[r2SCAN+SOC] MgLa2Y [C2/m], Sn substituting for Mg, 1 in 8 (remark: doubtful: it includes the strain energy of another functional's geometry): substitution energy E_sub = -1.57 eV
[HSE06+D3(BJ)] tetradymite-type Sb2SeTe2, Cl dopant on a Te site, 1 in every 14 substituted (remark: doubtful: it includes the strain energy of another functional's geometry): substitution energy E_sub = -0.09 eV
[optB88-vdW] Pt3TiTe8 [P-3m1, trigonal], Sb dopant on a Pt site (site 1 of 2), 1 in every 12 substituted (remark: doubtful: it includes the strain energy of another functional's geometry): substitution energy E_sub = 1.13 eV
[DFT (r2SCAN)] HfZr4MoN6 [P3m1], Pb substituting for Zr (site 1 of 4), 1 in 16: substitution energy E_sub = 5.91 eV
[r2SCAN+rVV10] TaNbCN [P3m1], Sb substituting for Ta (next to 6 C), 1 in 12: substitution energy E_sub = 7.43 eV
[HSE06+D3(BJ)] Hf4NbS10 [C2/m], Cl substituting for S (site 3 of 5), 1 in 30 (remark: doubtful: the cells may differ in a second way, such as a distortion that only some of them made, so their differences needn't come from the stated change): substitution energy E_sub = -0.47 eV
[BEEF-vdW] BiSnFe2O6 [R3, rhombohedral], Ir dopant on a Fe site (3-fold site), 1 in every 8 substituted (remark: not the ground state; doubtful: it includes the strain energy of another functional's geometry): substitution energy E_sub = 1.82 eV
[MACE-MPA-0 (machine-learned potential)] Ca2N [R-3m, rhombohedral], C dopant on a N site, 1 in every 16 substituted: substitution energy E_sub = 3.34 eV
[DFT (r2SCAN)] ZnHg4SeTe4 [I-4, tetragonal], Cd dopant on a Hg site, 1 in every 12 substituted: substitution energy E_sub = -0.78 eV
[SevenNet-l3i5 (machine-learned potential)] Y2Zn5Si [P21/m], Al substituting for Zn (3-fold site), 1 in 20: substitution energy E_sub = -0.15 eV
[DFT (LDA)] skippenite (Bi2Se2Te) [R-3m], I substituting for Se, 1 in 14 (remark: doubtful: it includes the strain energy of another functional's geometry): substitution energy E_sub = -0.17 eV
[r2SCAN+rVV10] GeSi3C3Sn [C2, monoclinic], P dopant on a C site (site 4 of 4), 1 in every 12 substituted: substitution energy E_sub = -0.54 eV
[DFT (LDA)] GaIr2Sr2Ge [P4mm, tetragonal], In dopant on a Ge site, 1 in every 4 substituted (remark: doubtful: it includes the strain energy of another functional's geometry): substitution energy E_sub = 1.04 eV
[MACE-MPA-0 (machine-learned potential)] SiC [P3m1, trigonal], Cl dopant on a C site (site 2 of 5), 1 in every 20 substituted (remark: doubtful: the cell, or its vacuum, may be too small for this result): substitution energy E_sub = 3.13 eV
[SG4] Ti4O5 [I4/m, tetragonal], In dopant on a Ti site, 1 in every 16 substituted (remark: doubtful: it includes the strain energy of another functional's geometry): substitution energy E_sub = 5.30 eV
[DFT (r2SCAN)] BiGaZr6 [Pm-3, cubic], Sc dopant on a Zr site, 1 in every 24 substituted: substitution energy E_sub = -0.09 eV
[DFT (PBEsol)] Rh2La5Ge [Fmmm, orthorhombic], Sn dopant on a Ge site, 1 in every 4 substituted: substitution energy E_sub = 0.01 eV
[DFT (PBEsol)] chalcopyrite AgInS2 [I-42d], Rh substituting for Ag, 1 in 8 (remark: doubtful): substitution energy E_sub = 1.38 eV
[DFT (PBEsol)] ZnCdMg2O4 [P3m1, trigonal], F dopant on an O site (next to 1 Cd and 3 Zn), 1 in every 16 substituted: substitution energy E_sub = -0.18 eV
[DFT (r2SCAN)] Sr5BiAs2 [Fmmm], Sb substituting for As, 1 in 8: substitution energy E_sub = 0.50 eV
[hybrid DFT (HSE06)] fergusonite NbLuO4 [C2/c, monoclinic], Pt dopant on a Lu site, 1 in every 4 substituted: substitution energy E_sub = 11.07 eV
[OFR2] Zn4Cu3Ru [P4/mmm, tetragonal], Al dopant on a Zn site, 1 in every 16 substituted (remark: doubtful: it includes the strain energy of another functional's geometry): substitution energy E_sub = -0.48 eV
[DFT (r2SCAN)] In2SbSe [P4/mmm], Pb substituting for In (next to 2 Sb and 4 Se), 1 in 16 (remark: doubtful): substitution energy E_sub = 0.04 eV
[DFT (r2SCAN)] G-phase Al12Mn, Sn dopant on an Al site, 1 in every 24 substituted: substitution energy E_sub = 0.89 eV
[DFT (LDA)] Mg2BaS3 [Immm, orthorhombic], Te dopant on a S site (6-fold site), 1 in every 27 substituted (remark: doubtful: it includes the strain energy of another functional's geometry): substitution energy E_sub = 1.59 eV
[MACE-MPA-0 (machine-learned potential)] CuScSe2 [P2/m, monoclinic], Sb dopant on a Se site (next to 2 Cu and 3 Sc), 1 in every 16 substituted: substitution energy E_sub = 2.01 eV
[DFT (PBEsol)] InAgY4 [P4/mmm, tetragonal], Pt dopant on an Ag site, 1 in every 4 substituted: substitution energy E_sub = -1.64 eV
[hybrid DFT (HSE06)] NbAs [I4_1md, tetragonal], Cd dopant on an As site, 1 in every 18 substituted (remark: doubtful: it includes the strain energy of another functional's geometry): substitution energy E_sub = 4.32 eV
[PET-OMat-S (machine-learned potential)] Cs2PbPdCl6 [Fm-3m], Pt substituting for Pd, 1 in 4: substitution energy E_sub = 0.68 eV
[r2SCAN+D4] Zn8S4Se3Te [P3m1, trigonal], Br dopant on a S site (site 3 of 4), 1 in every 12 substituted (remark: doubtful: it includes the strain energy of another functional's geometry): substitution energy E_sub = 2.03 eV
[PET-OMat-S (machine-learned potential)] A15 NiV3, Sb dopant on a Ni site, 1 in every 8 substituted: substitution energy E_sub = 0.47 eV
[optB88-vdW] HfSe3 [P2_1/m, monoclinic], In dopant on a Se site (site 2 of 3), 1 in every 24 substituted (remark: doubtful: it includes the strain energy of another functional's geometry): substitution energy E_sub = 0.05 eV